| Compound | Case | Functional | Remark | C_Q(⁶⁷Zn) [MHz] | Electric-field-gradient (EFG) asymmetry η |
|---|---|---|---|---|---|
| amorphous InGaZnO4 of low density (5.53 g/cm³) | Zn atom (neighbours O at 1.95 and 2.02 Å; H at 1.75 Å; nearest metal In at 2.54 Å; 1.55 Å from the defect) at an O vacancy holding one H (charge -1; as H on metal; the missing O was bonded to 2 In, 1 Ga and 1 Zn; nearest metals Zn at 1.6 Å, In at 2.0 Å, In at 2.7 Å, Ga at 3.3 Å and Zn at 3.4 Å) | LAK on r2SCAN geometries | such values missed their lab check; a learned potential made the glass; metals trap two of the electrons, and in HSE06 such forms are almost never as stable as charge +1; includes a lasting rearrangement of the glass | 37.9 | 0.25 |